{"compound": "Sc2ZrMg", "space_group": "Pmm2, No. 25", "method": "PET-OMat-S (machine-learned potential)", "shear modulus (VRH average) [GPa]": 20.18, "VRH Young's modulus [GPa]": 53.56, "VRH Poisson's ratio": 0.327, "polycrystalline longitudinal elastic wave velocity vl [km/s]": 4.667, "polycrystalline transverse sound velocity [km/s]": 2.365, "Debye temperature (elastic) [K]": 275.0}
{"compound": "Ta2MoN3", "space_group": "R32, No. 155", "method": "PET-MAD-S 1.6 (machine-learned potential)", "shear modulus (VRH average) [GPa]": 166.3, "VRH Young's modulus [GPa]": 411.2, "highest Γ-point phonon frequency of the simulation cell [cm-1]": 527.2, "ΔE_mix vs. P-6m2 MoN and P-6m2 TaN [meV per atom]": -7.551, "VRH Poisson's ratio": 0.236, "polycrystalline longitudinal elastic wave velocity vl [km/s]": 6.050}
{"compound": "ordered Mg0.75Hg0.25Se", "space_group": "Pm-3m, No. 221", "method": "PET-OMat-S (machine-learned potential)", "shear modulus (VRH average) [GPa]": 33.90, "VRH Young's modulus [GPa]": 85.36, "highest Γ-point phonon frequency of the simulation cell [cm-1]": 178.0, "ΔE_mix vs. Fm-3m MgSe and Fm-3m HgSe [meV per atom]": 32.89, "VRH Poisson's ratio": 0.259, "polycrystalline longitudinal elastic wave velocity vl [km/s]": 4.332}
{"compound": "Zn4SSe2Te", "space_group": "I-42m, No. 121", "method": "Stillinger-Weber (force field)", "shear modulus (VRH average) [GPa]": 33.50, "VRH Young's modulus [GPa]": 87.63, "elastic modulus C11 [GPa]": 109.3, "elastic modulus C12 [GPa]": 55.90, "elastic modulus C13 [GPa]": 60.22, "elastic modulus C33 [GPa]": 113.5}